| formula | space group | case | method | remark | Si-29 contact hyperfine constant [MHz] | anisotropic ²⁹Si hyperfine constant b (A∥ = a + 2b) [MHz] |
|---|---|---|---|---|---|---|
| silicon | - | aluminum–gold defect pair (Al_Si–Au_Si), charge -1, spin 1/2, about Cs symmetry, nucleus: Si with 3 Si at 2.34 to 2.37 Å and 1 Al at 2.43 Å, 4.49 Å from the atom with the most spin, mean of 2 alike | DD-PBE0 on HSE06 geometries | the isotropic part lacks core polarization | -14.5 | -3.65 |
| 4H-silicon carbide | P63mc | boron-for-silicon substitution (B_Si), 4H polytype, charge 0, spin 1/2, on the hexagonal site of Si, about Cs symmetry, nucleus: Si with 4 C at 1.86 to 1.89 Å, 1.86 Å from the atom with the most spin | DD-PBE0 on HSE06 geometries | the isotropic part lacks core polarization | 23.0 | 0.45 |